[HSE06 + SOC] In for Si in plane 4 (site 8, with 4 Si as neighbours) at a contact of amorphous Ti0.50Si0.50 on Si, wide sample 9: segregation energy E_seg from the bulk = -0.841 eV, change in electron barrier height (ΔΦB,n) = 0.408 eV
[PET-MAD (a learned potential, unrelaxed)] Al for Ge in plane 3 (site 4, with 1 Ti, 1 Ge and 3 Si as neighbours) at a contact of amorphous Ti0.33(Si,Ge)0.67 on Si0.5Ge0.5, sample 4: segregation energy E_seg from the bulk = -0.182 eV
[HSE06 + SOC] wide sample 4 of the Si/amorphous Ti0.50Si0.50 junction with Si replaced by Se at site 1 of the film (coordination shell of 2 Ti and 4 Si): segregation energy E_seg from the bulk = -3.08 eV, change in electron barrier height (ΔΦB,n) = 0.127 eV
[PET-MAD (a learned potential, unrelaxed)] B for Si in plane 5 (site 4, with 4 Si as neighbours) at a contact of amorphous Ti0.33Si0.67 on Si, sample 4: segregation energy E_seg from the bulk = 0.0852 eV
[PET-MAD (a learned potential, unrelaxed)] substitutional P on the Si site (site 3, 5 Ti and 2 Ge neighbors) in the amorphous Ti0.62(Si,Ge)0.38 contact film on Si0.5Ge0.5 (sample 1): segregation energy E_seg from the bulk = -0.87 eV
[PET-MAD (a learned potential, unrelaxed)] substitutional Sn on Si site 4 (7 Ti and 3 Si neighbors) in the film of the amorphous Ti0.50Si0.50/Si contact (sample 3): segregation energy E_seg from the bulk = 1.46 eV
[r2SCAN (VASP, unrelaxed)] wide sample 4 of the Si/amorphous Ti0.50Si0.50 junction with Si replaced by S at site 1 of the film (coordination shell of 2 Ti and 4 Si): segregation energy E_seg from the bulk = -1.87 eV, change in electron barrier height (ΔΦB,n) = -0.0347 eV
[r2SCAN (VASP, relaxed)] amorphous Ti0.50(Si,Ge)0.50 contact on Si0.5Ge0.5 (sample 5) with S next to 1 Ti, 2 Ge and 2 Si atoms at void site 2 of the film: segregation energy E_seg from the bulk = -3.12 eV, change in electron barrier height (ΔΦB,n) = 0.0288 eV, ΔV on dopant incorporation = 10.7 Å³
[r2SCAN (VASP, relaxed)] amorphous Ti0.50(Si,Ge)0.50 contact on Si0.5Ge0.5 (sample 21) with As next to 2 Ti, 4 Ge and 2 Si atoms at void site 2 of the film: segregation energy E_seg from the bulk = -1.27 eV, change in electron barrier height (ΔΦB,n) = 0.083 eV, ΔV on dopant incorporation = 19.5 Å³
[r2SCAN (VASP, relaxed)] C_Si at the a-Ti0.33Si0.67/Si contact (sample 3, plane 1, site 3, neighbours: 1 Ti, 4 Si): segregation energy E_seg from the bulk = 0.215 eV, change in electron barrier height (ΔΦB,n) = 0.0153 eV, ΔV on dopant incorporation = -13.1 Å³
[HSE06 + SOC] sample 4 of the Si/amorphous Ti0.33Si0.67 junction with Ga in place of Si at site 1 of the film (neighbour shell of 4 Si): segregation energy E_seg from the bulk = -1.10 eV, change in electron barrier height (ΔΦB,n) = 0.266 eV
[r2SCAN (VASP, relaxed)] gallium replacing silicon at site 2 (surrounded by 1 Ge and 3 Si) in atomic layer 3 of sample 4 of an amorphous Ti0.33(Si,Ge)0.67 contact on Si0.5Ge0.5: segregation energy E_seg from the bulk = -0.487 eV, change in electron barrier height (ΔΦB,n) = 0.497 eV, ΔV on dopant incorporation = 1.70 Å³
[PET-MAD (a learned potential, unrelaxed)] Se for Ge in the film (site 11, with 4 Ti as neighbours) at a contact of amorphous Ti0.50(Si,Ge)0.50 on Si0.5Ge0.5, wide sample 9: segregation energy E_seg from the bulk = -2.68 eV
[r2SCAN (VASP, relaxed, spin orbit: False)] antimony replacing silicon at site 1 (surrounded by 2 Ge and 2 Si) in atomic layer 3 of sample 1 of an amorphous Ti0.50(Si,Ge)0.50 contact on Si0.5Ge0.5: segregation energy E_seg from the bulk = -0.417 eV, change in electron barrier height (ΔΦB,n) = -0.542 eV, ΔV on dopant incorporation = 8.39 Å³